Computed values

r2SCAN predicts that Mo1 V6 W1 in #123 has a N(E) within ~0.2 eV of EF of 1.389 states/eV per atom. HISS predicts that Al1 Ga1 Y1 in #187 has a N(E) within ~0.2 eV of EF of 0.368 states/eV per atom and an average Fermi velocity of 7.446 10⁵ m/s. PBEsol predicts that Co1 P2 Y1 in #119 has a N(E) within ~0.2 eV of EF of 0.694 states/eV per atom, an average Fermi velocity of 3.285 10⁵ m/s, a Hill-averaged shear modulus GH of 83.37 GPa, a Hill Young's modulus EH of 208.7 GPa, an elastic stiffness coefficient c11 of 240.8 GPa and an elastic stiffness coefficient c12 of 87.96 GPa. r2SCAN+SOC gives Cu2 Ga1 Ni2 Zr1 in #44 (+1% biaxial strain in the (001) plane) a N(E) within ~0.2 eV of EF of 0.698 states/eV per atom. r2SCAN gives Ag1 Mg1 Y4 in #123 a N(E) within ~0.2 eV of EF of 1.584 states/eV per atom, a Drude plasma energy ħω_p averaged over directions of 2.646 eV, an in-plane Drude plasma frequency of 2.856 eV, an intraband plasma energy for polarisation parallel to the c axis of 2.167 eV, a ρ0λ averaged over transport directions of 16.29 10⁻¹⁶ Ω m² and a product of resistivity and electron mean free path in the ab plane of 14.38 10⁻¹⁶ Ω m². r2SCAN+SOC gives Cu3Si2 in R-3m a N(E) within ~0.2 eV of EF of 0.250 states/eV per atom. PBEsol predicts that Ga1 Sc2 Zn1 in #225 has a N(E) within ~0.2 eV of EF of 0.674 states/eV per atom and an average Fermi velocity of 3.037 10⁵ m/s. AM05 predicts that Mo2 Si4 V1 Zr1 in #25 has a N(E) within ~0.2 eV of EF of 0.618 states/eV per atom.